RPBE on rescaled rev-vdW-DF2 geometries run on H adsorbed on Al/Ru-terminated RuAl(110), 1.3 H atoms/nm², most stable site (remark: the same calculation in rev-vdW-DF2 missed its lab check on pure metals) finished: energy change per hydrogen atom adsorbed from H2 gas (negative if energy is released) = -0.55 eV
rev-vdW-DF2//r2SCAN+rVV10 run on GaSb(110) surface without adsorbates, reaction As2(g) → As2* (adsorption of a growth species), 1.58 nm² cell (remark: not checked against measurements; includes a rearrangement of the surface) finished: energy of the adsorbed system relative to the separated surface and adsorbate = -1.41 eV
RPBE//r2SCAN+rVV10 run on clean GaAs(111)A-(2×2) surface, reaction InCH3(g) → InCH3* (adsorption of a growth species), 1.66 nm² cell (remark: not checked against measurements) finished: energy of the adsorbed system relative to the separated surface and adsorbate = -0.32 eV
rev-vdW-DF2 on r2SCAN+rVV10 geometries run on one HF molecule on free-standing monolayer h-BN with a triangular 16-atom hole (ten B and six N) whose 12 rim atoms are replaced by O, the relaxed defect's two sides differ, and one is called the upper (remark: r2SCAN+rVV10 missed its lab check on the few such cases measured) finished: adsorption energy E_ads (upper-face physisorbed state, negative if bound) = -0.370 eV, adsorption energy (in its physisorption well on the way out below, negative if bound) = -0.300 eV
RPBE on rescaled rev-vdW-DF2 geometries run on surface-bound P atom on the Si-terminated NbSi2(10-12) slab, 1.0 P atoms/nm², most stable site (remark: the same calculation in rev-vdW-DF2 missed its lab check on pure metals) finished: adsorption energy for PH3(g) + * → P* + 3/2 H2(g) (negative if exothermic) = -1.10 eV
r2SCAN+rVV10 on rescaled rev-vdW-DF2 geometries run on S adatom on Pt(111), 2.1 S atoms/nm², most stable site (remark: the same calculation in rev-vdW-DF2 missed its lab check on pure metals) finished: adsorption energy Ead of sulfur with μ_S = E(H2S) − E(H2) (gas-phase molecules, Ead < 0 exothermic) = -2.16 eV
r2SCAN+rVV10 on rescaled rev-vdW-DF2 geometries run on atomic H on the Ti(0001) surface, 1.9 H atoms/nm², most stable site (remark: the same calculation in rev-vdW-DF2 missed its lab check on pure metals; magnetic, but relaxed without spin) finished: energy change per hydrogen atom adsorbed from H2 gas (negative if energy is released) = -1.26 eV